{"compound": "NbAl2LiO6", "space_group": "R3", "method": "G0W0 from r2SCAN", "computed Eg,dir − Eg (G0W0, no excitonic effects) [eV]": 0.06}
{"compound": "MnFeO4", "space_group": "I41md", "method": "r2SCAN+U", "computed smallest direct gap [eV]": 0.90}
{"compound": "G-phase Fe16Nb6Si7", "method": "PBEsol+DMFT at 600 K with a fixed double counting", "magnetic-ion contribution to the states at the poorer edge of the DMFT gap (0 if there is no gap or a wide band sets it) [%]": 0.0}
{"compound": "Co2Np", "space_group": "R3m", "method": "r2SCAN", "net magnetization [μB per atom]": 0.00}
{"compound": "LaEuFe2O6", "space_group": "Pmn21", "method": "HSE06", "volume per atom [A^3/atom]": 11.8}
{"compound": "GaLu4S8", "space_group": "F-43m", "method": "PBE", "volume per atom [A^3/atom]": 24.5}
{"compound": "Ni4NpSi", "space_group": "Cmmm", "method": "r2SCAN", "calculated density [g cm⁻³]": 10.32, "energy of cohesion [eV per atom]": 5.10, "total DOS at the Fermi energy [per eV per atom]": 0.681}
{"compound": "FeTaP", "space_group": "Pnma", "method": "r2SCAN", "net magnetization [μB per atom]": 0.00}
{"compound": "IrTeBr", "space_group": "P63mc", "method": "r2SCAN+D4", "net magnetization [μB per atom]": 0.00}
{"compound": "CrAcSrO4", "space_group": "I4mm", "method": "r2SCAN+U", "site magnetic moment (max.) [μ_B]": 2.35, "Js [T]": 0.00, "energetic preference for ferromagnetism over the lowest-lying alternative ordering [meV per magnetic atom]": -76}
{"compound": "beta-FeBiO3", "method": "HSE06", "ΔHf [eV per atom]": -1.39}
{"compound": "CsLiVTe2", "space_group": "I-4m2", "method": "PBE", "site magnetic moment (max.) [μ_B]": 2.53, "Js [T]": 0.21, "abs((N_↑ − N_↓)/(N_↑ + N_↓)) at EF [%]": 100, "energetic preference for ferromagnetism over the lowest-lying alternative ordering [meV per magnetic atom]": 1}
{"compound": "IrRb3Br6", "space_group": "P2_1/c", "method": "r2SCAN+rVV10", "bulk modulus K [GPa]": 18}
{"compound": "Cr2OBr2", "space_group": "Fddd", "method": "a learned potential, which relaxed it where DFT didn't", "MLIP-relaxed volume [A^3/atom]": 19.67, "formation energy of the structure optimised solely with a machine-learnt potential [eV per atom]": -1.271, "E_hull (ML potential only, no DFT relaxation) [meV/atom]": 90}
{"compound": "LuAcCl6", "space_group": "Pmma", "method": "r2SCAN+rVV10", "calculated density [g cm⁻³]": 5.07, "energy of cohesion [eV per atom]": 4.74}
{"compound": "Ni9TiZr2", "space_group": "R-3m", "method": "r2SCAN", "volume per atom [A^3/atom]": 12.3}